formula & space group & case & theory & remark & result \\
\hline
SiO₂(101) (α-cristobalite, single SiOH: 4.9 nm⁻²) & - & C atom (in C7H14HfN3; bonded to H, 2 C and Hf; one of 5 alike) of the adsorbed product of the step O-Hf(C5H5)(NMe2)2* + N2H4 → O-Hf(C5H5)(NMe2)(NHNH2)* + HNMe2 (earlier: HfCp(NMe2)3 binds at O-H and loses NMe2 as HNMe2), coverage 0.61 per nm² & r2SCAN on r2SCAN+rVV10 geometries & the product may have lower forms & C Bader charge (ground state) -0.20 e; Bader charge on C in the core-hole state, including the charge of the hole -1.27 e; ΔN_Bader of the adsorbate (core-hole state minus ground state, overestimates charge transfer) 0.10; full span of initial-state C 1s XPS shifts within the set of like atoms (highest − lowest) 0.18 eV \\
(V_N + 2F) defect near the interface of Al₂O₃ with the Al₀.₂₅Ga₀.₇₅N(0001) substrate & - & 1.5 Å into the Al0.25Ga0.75N from interface 1, the Ga face, (0001), of Al0.25Ga0.75N against Al2O3 & r2SCAN & one site in one model; includes a wider rearrangement of the stack; the same calculation in HSE06 missed its lab check & (+1/-1) charge transition level above the VBM of Al₀.₂₅Ga₀.₇₅N 2.41 eV \\
wurtzite aluminium nitride & - & Al-site B complexed with a N monovacancy, charge +2, spin 1/2, about Cs symmetry, nucleus: N with 4 Al at 1.83 to 1.93 Å, 3.12 Å from the atom with the most spin, mean of 2 alike & HSE06 & - & atomic p spin population ρ_p (PAW sphere) 0.017 electrons \\
amorphous In-Ga-Zn oxide (In:Ga:Zn = 2:1:3) & - & 13 non-hydroxyl O atoms (those within 4 Å of the defect) at interstitial H (charge -1; as a hydroxyl; nearest metals Zn at 2.2 Å, In at 2.4 Å, In at 2.6 Å, Zn at 2.7 Å and Zn at 2.8 Å) & r2SCAN & not checked against measurements; a learned potential made the glass; it may ionize in a larger cell; metals trap two of the electrons, and in HSE06 such forms are almost never as stable as charge +1; without the cell's charged background, about 0.2 eV higher per unit of positive charge & initial-state contribution to the mean oxygen 1s binding-energy shift from the same atoms in the absence of the defect -0.10 eV \\
non-polar orthorhombic (Pbcn) HfO2 with Sn on 6.25% of the cation sites & - & clamped to the polar phase's (001) plane at +2% biaxial strain, in its own lowest orientation, one quasi-random Hf30Sn2O64 cell & r2SCAN & not checked against measurements & energy relative to the polar orthorhombic Pca2_1 film 68.8 meV per formula unit \\
monoclinic HfO2 & P21/c & Lu on Hf's site next to interstitial Cu, charge -1, spin 1/2, about C1 symmetry, nucleus: Cu with 4 O at 1.96 to 2.34 Å, 3 Hf at 2.59 to 2.74 Å and 1 Lu at 2.64 Å, part of the defect and with the most spin & PBEsol on HSE06 geometries & this charge is never the stable one & spin density integrated over the atom's Voronoi cell 0.257 electrons \\
sinoite (disilicon dinitride oxide) & - & Si-site Bi, net spin 1 μB at charge 0 and 0 μB at charge -1 & HISS & - & generalized coordinate change ΔQ, charge states 0/-1 4.61 amu^½ Å; maximum ionic displacement between the 0 and -1 charge states 0.47 Å \\
bixbyite diindium trioxide & Ia-3, cubic & O-site C complexed with In-site Ga, charge +2, C1 symmetry & PBEsol at r2SCAN's lattice & - & average distance between the defect C atom and 2 neighboring O atoms 1.276 Å \\
P21/c monoclinic ZrO₂ in which Se occupies 3.12% of the anion sites & - & stress-free, Zr32O62Se2 cell & HSE06 on r2SCAN+rVV10 geometries & not checked against measurements & E_HOMO − E_HOMO(polar Pca2_1 phase), anion-aligned -0.64 eV; ΔE_C relative to the polar Pca21 phase (aligned at the anions) -0.04 eV \\
2H-MoTe2 & P63/mmc & Cu on Mo's site & r2SCAN+rVV10 & - & Bader charge of the Cu atom in charge state -2 0.11 e \\
interstitially incorporated In in amorphous TaC & - & relaxed from the largest voids, mean over sites & PBEsol on r2SCAN geometries & the same calculation in r2SCAN missed its lab check; a learned potential made the glass; the glass settled further at some sites; other atoms move most in some hops; some hops don't start from their lowest state; single hops understate the barrier to diffusion & lowest barrier for a single hop 1.70 eV; dissolution energy at the saddle point of the lowest-barrier hop, relative to bulk In 2.42 eV \\
first transition state in the aqueous cleavage of the Si-H bond of Si(OSiH3)(SiH3)2-H (a cluster model of silicon's native oxide) by HF with H3O⁺ & - & 3 further explicit waters, etchant at 1 mol/L, its parts already together, associative path; at this point: Si-F forms and 2 H transfers & B3LYP-D4/C-PCM & - & Si-H bond distance (bond to the leaving group) 1.484 Å; modulus of the imaginary frequency ω_i 371 cm⁻¹; Si···F distance for the bond being formed 1.912 Å; angle θ between the incipient bond and the bond to the leaving group (LG) 86 degrees \\